Calculated properties

Compound; Functional; Remark; Dissociation energy at 0 K [eV]
gas-phase dissociation GaCl(OMe)⁻ → GaCl + OCH3⁻; ωB97M-V//ωB97X-D3(BJ); not checked against measurements; 2.62